Calculated properties

ZrO2(-111) (monoclinic, hydroxylated, bridging OH at 4.5 nm⁻²), surface Zr atom (bonded to 6 O, and to F of the adsorbate; 1.6 Å below the adsorbate-free surface's top heavy atom) beside intact adsorbed SF6, coverage 0.75 per nm² by r²SCAN+rVV10 -> shortest bond length Zr-O 1.98 Å, longest bond length Zr-O 2.32 Å, bond length Zr-F (to the adsorbate) 2.68 Å